DFT results

Calculations on Ba3Gd4O9 (space group R32) with DFT-r2SCAN yield a magnetic moment of 0.0 μB per atom.

Calculations on CoAlO3 (space group R32) with r2SCAN+U yield a density of 5.23 g/cm³.

Calculations on Na5Fe3O8 (space group P1) with r2SCAN+U yield a density of 3.41 g/cm³.

Calculations on BeTiN2 (space group P3m1) with r2SCANh yield a calculated least direct gap of 2.84 eV and a density of 4.01 g/cm³.

With DFT-r2SCAN, we obtain for ScMn6Sn6 (space group P6/mmm) a density of 7.31 g/cm³.

Calculations on Fe2Cr2O9 (space group R-3) with r2SCAN+U yield a largest atomic moment of 3.67 μB, a magnetisation of 0.00 T and a lead of parallel spins over the best other order of -152.4 meV per magnetic atom.

Calculations on Rh2PtGa (space group I4/mcm) with DFT-r2SCAN yield a volume of 14 Å³ per atom.

Calculations on GdCdGa (space group P-62m) with DFT-r2SCAN yield a volume of 22 Å³ per atom.